ordered Al0.75Ga0.25P (0 1 0) in Cm, 9.6 Å slab by DFT-PBEsol => surface energy 0.87 J m⁻²
Al3BP4 in Cm, (010) surface, 3.7 Å film by MACE-MPA-0 (machine-learned potential) => surface energy 0.53 J m⁻²